Simulation summary

formula  space group  method  formation energy [eV/atom]
hexagonal Ba5In2Al3Sn  P-6m2  r2SCAN meta-GGA  -0.53